Simulation summary

Calculations on interstitial H in amorphous In-Sn oxide (In:Sn = 1:1) with DD-PBE0 (remark: a learned potential made the glass; leaves out levels buried in the valence band) yield a SD over sites of the filled KS level of H, q = -1 of 0.27 eV.